First-principles data

| compound | system | functional | result |
|---|---|---|---|
| antipolar orthorhombic (Pbca) ZrO2 with Ge on 6.25% of the cation sites | clamped to the polar phase's (111) plane at +3% biaxial strain, in its own lowest orientation, one quasi-random Zr30Ge2O64 cell | r2SCAN+rVV10 | mean atomic charge of Ge from Bader analysis 2.47 e; mean atomic charge of Zr from Bader analysis 2.69 e; mean atomic charge of O from Bader analysis -1.34 e |
| Ge-substituted Hf0.5Zr0.5O2 (monoclinic, P21/c) with a Ge cation fraction of 6.25% | εxx = εyy = +3% referred to the polar phase's (111) plane, this phase's own lowest-energy orientation, one SQS realization, Hf15Zr15Ge2O64 | r2SCAN+rVV10 | mean atomic charge of Ge from Bader analysis 2.50 e; mean atomic charge of Hf from Bader analysis 2.72 e; mean atomic charge of Zr from Bader analysis 2.68 e; mean atomic charge of O from Bader analysis -1.34 e |
| Ge-doped Pbcn Hf0.5Zr0.5O2 (3.12 cat.% Ge) | fully relaxed, single Zr16Hf15GeO64 SQS | r2SCAN+rVV10 | mean atomic charge of Ge from Bader analysis 2.55 e; mean atomic charge of Hf from Bader analysis 2.74 e; mean atomic charge of Zr from Bader analysis 2.70 e; mean atomic charge of O from Bader analysis -1.36 e |